r2SCAN-D4//ωB97X-D3(BJ) predicts that the gas-phase protolysis SiH3N(CH3)2 + (CH3)3CNH2 → SiH3NHC(CH3)3 + HN(CH3)2 has a reaction enthalpy ΔH$_{r}$ (298 K) of 1.8 kJ mol⁻¹.
r2SCAN-D4/SMD//B3LYP-D4 predicts that rupture of the B-N bond of the B(NH$_{2}$)$_{2}$-NHB(NH$_{2}$)$_{2}$ cluster model of BN by water, aqueous (associative reaction in pure water with 3 more waters included explicitly) (remark: this method missed its lab check; the change with temperature is unreliable) has a log10 of the pseudo-first-order Eyring rate constant per bond in s⁻¹ at 80 °C in pure water of -0.8 and a log10 of the pseudo-first-order Eyring rate constant per bond in s⁻¹ at 160 °C in pure water of 0.1.
r2SCAN+rVV10//rev-vdW-DF2 gives SiF$_{2}$N(CH$_{3}$)$_{2}$* → N(CH$_{3}$)$_{2}$* + SiF$_{2}$* on Si-terminated Mo$_{5}$Si$_{3}$(110) (remark: not checked against measurements) a Δ$_{r}$E for separately adsorbed species of -0.16 eV.
harmonic transition-state theory on RPBE//rev-vdW-DF2 predicts that the reaction MoO2(acac)2* → MoO2(CH3C(O)CC(CH3)O)(acac)* + H* on Mo(110) precovered with 4.6 NH per nm² (1.75 nm² cell, acac: acetylacetonate) (remark: may be too fast, as any rise to the separated fragments isn't counted) has a log10(k$_{f}$/s⁻¹) at 200 °C of 7.5, a log10(k$_{f}$/s⁻¹) at 300 °C of 8.5, a log10(k$_{f}$/s⁻¹) at 400 °C of 9.2 and a log10 of the reactive sticking coefficient at 300 °C, neglecting site blocking by the layer of 0.0.
optB88-vdW//rev-vdW-DF2 predicts that the reaction cyclo[C(O)CCHCHCHCCHCH]* → CHCHCCHCHCHCCO* on Rh(100) (remark: the same calculation in rev-vdW-DF2 missed its lab check) has an activation barrier relative to the adsorbed reactant of 0.86 eV.
r2SCAN with semicore states gives an O atom (bonded to 4 In at 2.09 to 2.26 Å) in amorphous InZnO_x (In/Zn = 5/1) (pristine structure from quench run 5) (remark: such values missed their lab check; a learned potential made the glass; the sign means little, as η is near 1) a ¹⁷O NMR quadrupolar coupling parameter C_Q of -1.78 MHz.
r2SCAN predicts that an O atom (bonded to 4 In; 3.28 Å from the defect) at interstitial H (charge -1; as a hydroxyl; nearest metals In at 2.6 Å, In at 2.7 Å, In at 2.9 Å, In at 3.2 Å and In at 3.2 Å) in non-crystalline In$_{2}$O$_{3}$ (remark: not checked against measurements; a learned potential made the glass; metals trap two of the electrons, and in HSE06 such forms are almost never as stable as charge +1; includes a lasting rearrangement of the glass; without the cell's charged background, about 0.2 eV higher per unit of positive charge; with the core hole its sign may differ) has a ΔE$_{B}$(O 1s, initial state) with respect to the pristine-film O average of 0.22 eV and an O 1s binding energy shift in the initial-state approximation, relative to the same atom without the defect of 0.23 eV.
RPBE//rev-vdW-DF2 predicts that Al(acac)Cl$_{2}$ adsorbed on Al-terminated NiAl(100) (acac: acetylacetonate) (remark: the same calculation in rev-vdW-DF2 missed its lab check on binding energies; an adsorbate has partly split) has a Gibbs adsorption energy within the harmonic approximation at 200 °C and 10 Pa of -0.06 eV, a Gibbs adsorption energy within the harmonic approximation at 300 °C and 10 Pa of 0.26 eV and a Gibbs adsorption energy within the harmonic approximation at 400 °C and 10 Pa of 0.58 eV.
HSE06 on r2SCAN+rVV10 geometries gives 2H-MoTe2 (P63/mmc) with F on 6.25% of the Te sites (1.6×10²¹ cm⁻³) (bulk layered crystal, periodic array of neutral dopants, at the undoped r2SCAN+rVV10 lattice, site symmetry 3m, no spin-orbit coupling) (remark: not checked against measurements; another form is close in energy, and other methods may prefer it) a calculated VBM-referenced mean energy of the in-gap impurity band (IB) for minority spin of 1.17 eV, a calculated lowest energy of the in-gap impurity band in the minority-spin channel with respect to the valence band edge of 0.80 eV, a calculated energy from the top of the valence band to the top of the minority-spin impurity band within the bandgap of 1.92 eV, an occupation of the minority-spin impurity band in the band gap of 0.0 %, an in-gap IB weight on F (minority spin, ↓) of 1 % and a weight of the minority-spin in-gap impurity band on the neighbors of F of 51 %.
r2SCAN+rVV10 on rev-vdW-DF2 geometries gives an ordered monolayer of the thiol C11H24OS (R-SH → RS* + H*, R = 11-hydroxyundecyl, H* on a surface anion) on bare rutile SnO2(110) (3.11 molecules per nm², 2 per cell) (remark: this kind of calculation missed its lab check; sensitive to the slab's thickness; such changes were mostly too negative) a surface-dipole contribution to the work function change on coating (vacuum-level step, no band bending) of -1.48 eV.
optB88-vdW//rev-vdW-DF2 gives HI* → H* + I* on NiSi(111) (Ni/Si-terminated) with 6.0 I/nm² preadsorbed (1.16 nm² of surface per periodic cell) (remark: the same calculation in rev-vdW-DF2 missed its lab check on clean surfaces' barriers; the surface itself rearranges; the layer rearranges into a higher form than its reference, and a lower one may exist) a reverse barrier referenced to the products adsorbed separately of 1.11 eV.
r2SCAN predicts that the 17 O atoms (those within 4 Å of the defect) at an O vacancy with one H 2.7 Å away (charge -1; as H on metal; the missing O was bonded to 1 In, 1 Ga and 1 Zn; the metals nearest to the vacant site are In at 1.3 Å, Ga at 1.6 Å, Zn at 2.7 Å, In at 3.1 Å and Ga at 3.4 Å) in a-InGaZnO$_{4}$ (cooling rate 270 K/ps) (remark: not checked against measurements; a learned potential made the glass; metals trap two of the electrons, and in HSE06 such forms are almost never as stable as charge +1; without the cell's charged background, about 0.2 eV higher per unit of positive charge) has a mean initial-state ΔE$_{B}$(O 1s) relative to the same atoms with no defect of -0.01 eV.
transition-state theory on RPBE predicts that a single Co adatom on Ni(100) (remark: the same calculation in r2SCAN+rVV10 missed its lab check on barriers; the prefactor is assumed, and may be tenfold off) has an exchange rate per path with a surface atom at 25 °C of 0.00013 s⁻¹, an exchange rate per path with a surface atom at 100 °C of 0.27 s⁻¹, an exchange rate per path with a surface atom at 250 °C of 1700 s⁻¹ and an exchange rate per path with a surface atom at 400 °C of 210000 s⁻¹.
transition-state theory on r2SCAN+rVV10 predicts that the reaction Hf-O + CH3OH → Hf-OCH3 + H-O of one molecule with one Hf-O bond in glassy HfSiO$_{4}$ (one typical site: 2.19 Å bond, attacked Hf with 7 O neighbors, leaving O with 1 Si and 2 Hf neighbors, angles to the bond 87° and 136°) (remark: not checked against measurements; a learned potential made the glass; other bonds change too; the search is unsure in glasses with a metal; the attacked bond doesn't fully break; no tunnelling or back reaction) has a base-10 logarithm of the per-bond reaction rate in s⁻¹ under equilibrium with the gas phase (p = 1 bar, T = 400 °C) of -10.9 and a base-10 logarithm of the per-bond reaction rate in s⁻¹ under equilibrium with the gas phase (p = 1 bar, T = 900 °C) of -4.8.
r2SCAN+rVV10 gives the band of the bend of OH bonded to three Zn (mixed with the bend of OH bonded to Mo and Zn; Mo-O stretch of OH bonded to Mo and Zn; the lower in wavenumber of 2 such; one mode per cell) at the reacting site after the step O-H* + MoO2Cl2 → O-MoO2Cl* + HCl on hydroxylated wurtzite ZnO(0001), with 5.6 bridging OH per nm² (1.1 nm² cell) (remark: the slab has an unscreened polarization field; the product may have lower forms) a contribution of the assigned motion to the band of 51 %.
LAK on r2SCAN geometries gives an In atom (bonded to 5 O at 2.07 to 2.56 Å) in amorphous In-Ga-Zn-O (In:Ga:Zn = 10:1:1) (pristine structure from quench run 5) (remark: such values missed their lab check, which had only other elements; a learned potential made the glass) a ¹¹⁵In quadrupolar coupling constant C_Q of 234 MHz.
r2SCAN on HSE06 geometries predicts that the ($\mathrm{Ti_{Si}}$–$\mathrm{O_{C}}$) defect complex in 4H-SiC (4H polytype, charge -1, spin 1/2, on the hexagonal site of C and the quasi-cubic site of Si, about Cs symmetry, nucleus: Si with 4 C at 1.84 to 1.89 Å, 3.32 Å from the atom with the most spin, mean of 2 alike) has a spin density integrated over the atom's Voronoi cell of 0.009 electrons.
PBEsol ΔSCF on HSE06 geometries predicts that an O atom (bonded to 1 H at 1.02 Å, 1 Si at 1.75 Å and 1 Al at 1.85 Å; bonded to the added H; 0.5 Å into the amorphous SiO2 from the interface) at interstitial H (charge +1; 0.1 Å into the amorphous Al2O3 from the interface) in a stack of amorphous Al$_{2}$O$_{3}$ on an amorphous SiO$_{2}$ substrate (remark: atoms' shifts narrowly missed their lab check; one small model of the interface; includes a wider rearrangement of the stack; includes this model's interface dipole) has an O 1s binding energy shift relative to the average inside the defect-free amorphous Al$_{2}$O$_{3}$ of 2.44 eV, an O 1s binding energy shift due to initial-state effects, relative to the line averaged over the interior of the amorphous Al$_{2}$O$_{3}$ before the defect is introduced of 2.03 eV and a ΔBE(O 1s), final-state component, w.r.t. avg. BE inside defect-free a-Al$_{2}$O$_{3}$ of 0.41 eV.
HSE06 (partly with r2SCAN force constants) + T-matrix and Boltzmann transport predicts that the $\mathrm{Si_{i}}$ defect in monoclinic Ga$_{2}$O$_{3}$ (charge state +4, free-carrier scattering neglected, defect concentration 1 × 10²⁰ cm⁻³, directionally averaged) (remark: the same calculation in r2SCAN missed its lab check on dopants that give free carriers; the defect's scattering is probably a little low; probably a little high, from the phonon mesh; rough, as a distortion around the defect is nearly unstable) has a relative decrease in lattice thermal conductivity κ$_{L}$ at room temperature of 49 % and an added lattice thermal resistivity Δ(1/κ$_{L}$) at room temperature of 59 m K/kW.
r2SCAN+rVV10 gives the band of the symmetric Si-H stretch of SiH3 bonded to Ge (one mode per cell) at the reacting site after the step SiH4(g) → SiH3* + H* (at the two atoms of one dimer (bare Si and bare Ge)) on Si(001)-(2×1):H surface (termination intact outside the sites involved) (cell covering 2.4 square nanometres) (remark: not checked against measurements; the product may have lower forms) an infrared intensity per cell for polarization perpendicular to the surface of 23 km/mol.
DD-PBE0 on HSE06 geometries predicts that the ($\mathrm{F_{i}}$–$\mathrm{Mn_{Ga}}$) defect complex in GaN (charge state +2, total spin 1/2, point group approx. Cs) (remark: may be spin-contaminated) has a total fluorine spin population of -0.05 electrons, a total gallium spin population of 0.05 electrons, a total manganese spin population of 1.48 electrons and a total nitrogen spin population of -0.48 electrons.
transition-state theory with Eckart tunneling on PW6B95-D3(BJ)//ωB97X-D3(BJ) predicts that the gas-phase silylation MoHCp(CO)3 + SiH4 → MoH(SiH3)(CO)3 + CpH (remark: not checked against measurements; a lower saddle may exist) has a log10 of the high-pressure-limit rate constant (cm³ molecule⁻¹ s⁻¹) at 100 °C of -42.4, a log10 of the high-pressure-limit rate constant (cm³ molecule⁻¹ s⁻¹) at 200 °C of -36.2, a log10 of the high-pressure-limit rate constant (cm³ molecule⁻¹ s⁻¹) at 300 °C of -32.1 and a log10 of the high-pressure-limit rate constant (cm³ molecule⁻¹ s⁻¹) at 400 °C of -29.1.
PBEsol on r2SCAN geometries gives Ca migration by the vacancy mechanism in OsAl (space group Pm-3m) (on Al's site, paired with a vacancy of Al, rich limits set by the pure elements or spontaneous vacancies, ignoring other compounds) (remark: the same calculation in r2SCAN missed its lab check; an upper bound; diffusion in real samples may be far faster) an Os-rich activation energy for diffusion via equilibrium vacancies of 5.98 eV and an Al-rich activation energy for diffusion via equilibrium vacancies of 6.69 eV.
r2SCAN+rVV10 predicts that Zr(NEtMe)4 adsorbed on bare GaAs(110) (undissociated, 0.55 molecules/nm²) (remark: this method missed its lab check) has a ΔE$_{ads}$ (negative means binding) of -2.10 eV.
ωB97M-V/SMD//B3LYP-D4 gives hydrolysis of Ge(SiH$_{3}$)$_{2}$(OH)–SiH$_{3}$ (a cluster mimicking SiGe) at the Ge–Si bond promoted by NH$_{3}$(aq) (associative pathway, 3 additional explicit waters, etchant concentration 1 mol/L) (remark: this method missed its lab check) a ΔG$_{RC}$ relative to isolated reactants (T = 25 °C) of 17.5 kJ mol⁻¹, a G$_{rel}$ of the 1st intermediate (adduct, T = 25 °C, referenced to separated reactants) of 49.9 kJ mol⁻¹, a Gibbs energy of the 2nd intermediate with respect to the infinitely separated reactants at 25 °C (bond ruptured, new group attached to the centre) of 119.9 kJ mol⁻¹, a relative Gibbs energy of the third transition state (hydrogen transfer, 25 °C, separated reactants = 0) of 126.1 kJ mol⁻¹ and a ΔG of the product complex vs. separated reactants (25 °C) of 3.6 kJ mol⁻¹.
r2SCAN predicts that a Zn atom (with a share of the trapped electrons; neighbours O at 1.97, 2.01 and 2.16 Å; nearest metal In at 2.71 Å; 1.57 Å from the defect) at an O vacancy (charge 0; the missing O was bonded to 3 In and 1 Zn; nearest metals Zn at 1.6 Å, In at 2.1 Å, In at 2.3 Å, In at 2.8 Å and In at 2.9 Å) in amorphous In-Ga-Zn oxide (In:Ga:Zn = 5:1:6) (remark: a learned potential made the glass) has a change in s-orbital occupation in the atomic sphere relative to the same atom in the defect-free structure of 0.07.
r2SCAN gives Fe hopping between interstitial positions in TiSi (space group Pnma, #62) (b < c < a) (remark: not checked against measurements) a migration energy along [010] of 1.65 eV, a migration energy for three-dimensional diffusion of 2.08 eV and a dissolution energy of Fe at the rate-limiting saddle point (reference: bulk iron) of 4.24 eV.
r2SCAN+rVV10 gives o-ZrO$_{2}$ (Pca2₁, polar) with 3.12% of O sites vacant and uncompensated (biaxially strained (+2%) (001) film, Zr$_{32}$O$_{62}$ cell, single-domain reversal with the polar and non-polar spacer layers swapping roles) (remark: not checked against measurements; an electronic state is unsure) a P$_{s}$ along c (ΔP/2) of 47.2 μC/cm2.
PBEsol ΔSCF on r2SCAN geometries gives the ($\mathrm{N_{i}}$–$\mathrm{Zr_{Hf}}$) defect complex in monoclinic HfO$_{2}$ (space group P2$_{1}$/c, #14) (charge +3, atom: Zr with 6 O at 1.99 to 2.31 Å and 1 N at 2.36 Å, part of the defect) (remark: such values missed their lab check, which had only other elements) a Zr 3d XPS chemical shift vs. Zr on the Hf site (q = 0) of 0.22 eV.
r2SCAN+rVV10 predicts that the etch step HF(g) → F (on 1 La) + H (on 1 O) (HF splitting its H-F bond, starting over La and O) on bare hexagonal La2O3(0001) (1.20 nm² cell) has a ZPE correction to the reaction energy (separated reactants → product) of 0.10 eV.
RPBE//rev-vdW-DF2 gives *CH$_{3}$C(CH$_{2}$)CH$_{3}$ → *CH$_{3}$C(CH)CH$_{3}$ + *H on the Al/Ru-terminated RuAl(110) facet (remark: not checked against measurements) a Δ$_{r}$E for separately adsorbed species of -0.09 eV.
r2SCAN predicts that an O atom (bonded to 1 In and 2 Ga; 1.94 Å from the defect) at interstitial H (charge -1; as a hydroxyl; nearest metals Zn at 2.6 Å, Ga at 2.7 Å, In at 2.7 Å, In at 2.7 Å and Zn at 3.1 Å) in amorphous In-Ga-Zn oxide (In:Ga:Zn = 2:1:1) (remark: such values missed their lab check; a learned potential made the glass; it may ionize in a larger cell; metals trap two of the electrons, and in HSE06 such forms are almost never as stable as charge +1) has a ¹⁷O NMR quadrupolar coupling parameter C_Q of 5.24 MHz and an asymmetry parameter of the nuclear quadrupole interaction of 0.23.